{"formula": "Sr2HfRuO6", "sg": "C2/m", "xc": "vdW-DF-C09", "volume [Å³/atom]": 13}